compound & system & functional & remark & O K-edge XAS peak position (5th of 5 peaks) [eV] \\
\hline
non-crystalline In-Ga oxide of metal composition In:Ga = 3:1 & O atom (neighbours Ga at 1.91 Å (which has 4 O), Ga at 2.06 Å (5 O), In at 2.24 Å (6 O), In at 2.30 Å (5 O); 2.44 Å from the defect) at an O vacancy (charge 0; the missing O was bonded to 2 In and 1 Ga; nearest metals In at 1.9 Å, In at 2.1 Å, Ga at 2.1 Å, In at 3.4 Å and In at 3.5 Å), broadening width 1 eV, energies corrected to reproduce the experimental peak in ZnO & LAK with a full core hole on r²SCAN geometries & such values missed their lab check; a learned potential made the glass; it may ionize in a larger cell & 546.4 \\